First-principles data

Within GGA-PBE, ScInAl2O6 (R3, no. 146) (remark: doubtful: it includes the strain energy of another functional's geometry) is found to have a formation energy of -2.69 eV per atom.